Simulation summary

β-silicon nitride, silver diffusing interstitially, q = +1 by CCSD(T) embedded in RPA+ (remark: this method missed its lab check) -> ΔEm ([0 0 1] direction) 0.05 eV
bixbyite scandia, sodium diffusing interstitially, q = +1 by HSE06 (remark: this method missed its lab check) -> migration energy Em for 3D transport 1.50 eV
AlN (P63mc), S migration by the vacancy mechanism, wurtzite, on N's site, paired with a vacancy of N, charge +2 by HSE06 (remark: The guest and the vacancy have formal charges of one sign, so they may repel, and be kept together only by the definition) -> migration barrier within the (0 0 1) plane 4.84 eV, peak energy of the highest guest-atom jump 4.10 eV
ZrSiO4, C migration by the interstitial mechanism, zircon-type, charge -2 by RPA+ on HSE06's orbitals (remark: this method missed its lab check) -> ΔEm ([1 0 0] direction) 1.48 eV
Ga2O3, S migration by the interstitial mechanism, β-phase, charge 0 by RPA+ on HSE06's orbitals (remark: this method missed its lab check) -> ΔEm ([0 1 0] direction) 0.38 eV
bulk 2H-tungsten diselenide, fluorine diffusing interstitially, q = -1 by HSE06 (remark: r2SCAN's barrier changed by -0.10 eV from the smaller supercell to the larger, so it may not be converged in the cell's size) -> migration barrier within the (0 0 1) plane 1.32 eV
α-quartz silica, Vac_O-mediated F_O diffusion, q = +1 by r2SCAN (remark: r2SCAN's barrier changed by +0.31 eV from the smaller supercell to the larger, so it may not be converged in the cell's size; The r2SCAN search in 72 sites also met a path whose top is at only about 4.1 eV; At the highest saddle the closed shell isn't the lowest electronic state; this method missed its lab check) -> migration energy Em for 3D transport 4.78 eV
gallium phosphide (GaP), zirconium diffusing interstitially, q = +1, unpaired electrons: 3 by RPA+ on r2SCAN's orbitals (remark: If the spin changes on the way, to 1 unpaired electrons, the barrier in r2SCAN could be as low as 1.49 eV; If the spin changes on the way, to 1 unpaired electrons, the barrier in HSE06 could be as low as 1.59 eV) -> migration energy Em for 3D transport 2.45 eV
zinc-blende boron nitride, carbon diffusing interstitially, q = +2 by r2SCAN -> migration barrier for 3D percolation 1.47 eV
zinc telluride (ZnTe), tantalum diffusing interstitially, q = +1, unpaired electrons: 2 by r2SCAN (remark: The search reached its limit of time before it had tried every likely hop, so a lower path is likelier than usual) -> migration barrier for 3D percolation 1.34 eV
ordered zinc-blende GaInAs₂, antimony diffusing interstitially, q = +1 by RPA+ on HSE06's orbitals (remark: The search reached its limit of time before it had tried every likely hop, so a lower path is likelier than usual; The program warned of gap_may_close) -> ΔEm ([1 0 0] direction) 0.96 eV
hexagonal Nb₃S₄ (P6₃/m, no. 176), Vac_S migration, path: the easiest by r2SCAN on a learned potential's paths -> migration energy ΔEm 2.20 eV
SrTiO3 (I4/mcm), Li migration by the interstitial mechanism, tetragonal, charge +1 by HSE06 -> migration barrier for 3D percolation 0.80 eV
orthorhombic InMgSc₃ (Cmcm, no. 63), Vac_Sc migration, path: the easiest by r2SCAN on a learned potential's paths -> migration energy ΔEm 0.99 eV
SiC, Te migration by the vacancy mechanism, 4H, on Si's site, paired with a vacancy of Si, charge -2 by HSE06 (remark: this method missed its lab check) -> migration energy within the (0 0 1) plane 4.61 eV
ordered zinc-blende SiGe, copper diffusing interstitially, q = +1 by r2SCAN (remark: The lowest form's or the saddle's largest moves, in the smaller cell and then in HSE06, add up to over 0.8 Å, so HSE06's value is less sure) -> migration energy Em for 3D transport 0.18 eV